rev-vdW-DF2 gives CH₃CH₂I adsorbate on Ir(111) with a preadsorbed Me-amd density of 2.5 nm⁻² (1.61 nm² cell, Me-amd: N,N'-dimethylacetamidinate) a minimum adsorbate–surface I–Ir distance of 2.74 Å, an internal C-H bond length of the adsorbate of 1.10 Å, an internal C-C bond length of the adsorbate of 1.51 Å and an internal C-I bond length of the adsorbate of 2.30 Å.
rev-vdW-DF2 predicts that HI adsorbed on Al/Ir-terminated IrAl(110) precovered with 4.9 I per nm² (1.02 nm² cell) has a minimum adsorbate–surface I–Ir distance of 2.75 Å and an internal I-H bond length of the adsorbate of 1.72 Å.